{"compound": "H_O in a-InZnO (In:Zn = 1:5)", "system": "mean over sites, EF = E_CBM, vs. ½O2 and ½H2", "method": "HSE06 (relaxed in HSE06)", "remark": "a learned potential made the glass; not checked against measurements", "charged-state formation energy (q = +1) [eV]": 2.83}
{"compound": "CHCF2 adsorbed on the Ir (111) facet", "method": "r2SCAN+rVV10//rev-vdW-DF2", "remark": "the same calculation in rev-vdW-DF2 missed its lab check", "E_f [CH4(g)/HF(g)/H2(g) reference] [eV]": 2.73}
{"compound": "CF3C(O)CCO adsorbed on the Cu (111) facet", "method": "r2SCAN+rVV10//rev-vdW-DF2", "remark": "the same calculation in rev-vdW-DF2 missed its lab check", "formation energy relative to H2O(g), CH4(g), HF(g) and H2(g) [eV]": 8.32}
{"compound": "atomic oxygen adsorbed on molybdenum (110) with oxygen preadsorbed at 6.8 atoms/nm²", "system": "in-plane cell area 1.75 nm²", "method": "optB88-vdW//rev-vdW-DF2", "remark": "the same calculation in rev-vdW-DF2 missed its lab check on clean surfaces", "formation energy with H2O(g) and H2(g) as reference states [eV]": -1.51}
{"compound": "substitutional F at the O site in a-InGaZnO with In:Ga:Zn = 5:1:6", "system": "O site with initial bond lengths O–Zn 1.94, 1.97, 2.03 Å and O–In 2.10 Å, Fermi level at the CBM, chemical potentials from ½F2 and ½O2", "method": "DD-PBE0", "remark": "a learned potential made the glass; not checked against measurements; one site in one model", "charged-state formation energy (q = +1) [eV]": -1.22}
{"compound": "SiClOC(CH3)(CHC(CH3)(O)) adsorbed on Ni/Si-terminated NiSi(010) (axes b < a < c)", "method": "r2SCAN+rVV10//rev-vdW-DF2", "remark": "the same calculation in rev-vdW-DF2 missed its lab check", "formation energy with respect to gaseous CH4, H2O, SiH4, HCl and H2 [eV]": 1.12}
{"compound": "As vacancy near the Al2O3/cation-terminated In0.5Ga0.5As(001) interface", "system": "4.8 Å into the In0.5Ga0.5As from interface 2, the lower cation-terminated (001) face of In0.5Ga0.5As against Al2O3, at a site bonded to 2 Ga + 2 In, Fermi level at the VBM of In0.5Ga0.5As, against grey As", "method": "DFT-HSE06", "remark": "one site in one model; not checked against measurements", "ΔHf (q = +3) [eV]": 2.54, "ΔHf (q = +2) [eV]": 2.70, "ΔHf (q = +1) [eV]": 2.23, "ΔHf (q = 0) [eV]": 2.99, "ΔHf (q = -1) [eV]": 3.51}
{"compound": "SiHCl2 on Si-terminated tetragonal WSi2(112)", "method": "RPBE//rev-vdW-DF2", "remark": "the same calculation in rev-vdW-DF2 missed its lab check; some starts fell apart, so it may be short-lived", "E_f [HCl(g)/SiH4(g)/H2(g) reference] [eV]": -1.94}
{"compound": "CHNH2 adsorbed on the Pt (111) facet", "method": "r2SCAN+rVV10//rev-vdW-DF2", "remark": "the same calculation in rev-vdW-DF2 missed its lab check", "E_f [CH4(g)/NH3(g)/H2(g) reference] [eV]": 0.39}
{"compound": "substitutional F at the O site in a-InGaZnO with In:Ga:Zn = 1:2:1", "system": "O site with O–Ga bonds of 1.82, 1.85 and 2.09 Å before defect formation, εF at the CBM, μ = ½E(F2) and ½E(O2)", "method": "DFT-r2SCAN", "remark": "a learned potential made the glass; not checked against measurements; one site in one model", "charged-state formation energy (q = +1) [eV]": -0.71}
{"compound": "Hf(N(CH3)2)(NH3) adsorbed on Hf/N-terminated HfN(100)", "method": "RPBE//rev-vdW-DF2", "remark": "the same calculation in rev-vdW-DF2 missed its lab check; the program warned about an electronic state", "formation energy ΔEf with respect to solid hafnium and gaseous CH4, NH3 and H2 [eV]": 2.48}
{"compound": "N_O in low-density a-InGaZnO4 (5.53 g/cm³)", "system": "for EF at the conduction band minimum and ½N2 and ½O2 reservoirs, at the oxygen site formerly bound to zinc at 1.84 and 1.87 Å and indium at 2.11 Å", "method": "DFT-HSE06", "remark": "a learned potential made the glass; not checked against measurements, and a related check on crystals missed; one site in one model; may include the glass's own relaxation", "charged-state formation energy (q = +1) [eV]": 5.10, "charged-state formation energy (q = -1) [eV]": 3.71}
{"compound": "Al(CH2CHCH2)(CH3) on Al/Ni-terminated NiAl(110)", "method": "r2SCAN+rVV10//rev-vdW-DF2", "remark": "the same calculation in rev-vdW-DF2 missed its lab check", "formation energy w.r.t. Al(s) + CH4(g) + H2(g) [eV]": 2.84}
{"compound": "atomic Al adsorbed on Al-terminated θ-CuAl2(001)", "method": "RPBE//rev-vdW-DF2", "remark": "the same calculation in rev-vdW-DF2 missed its lab check", "formation energy against Al(s) [eV]": 0.04}
{"compound": "amorphous NbN with one niobium atom removed", "system": "averaged over sites", "method": "RPBE on r2SCAN geometries", "remark": "not checked against measurements; a learned potential made the glass; sites were chosen for an easy hop of the host's atom", "E_form with bulk Nb as the reference [eV]": 1.00}
{"compound": "Al(CH3CH(CH2)CH3)(EtCp) adsorbed on Al-terminated RuAl(100)", "method": "RPBE//rev-vdW-DF2", "remark": "the same calculation in rev-vdW-DF2 missed its lab check", "formation energy w.r.t. Al(s) + CH4(g) + H2(g) [eV]": 11.54}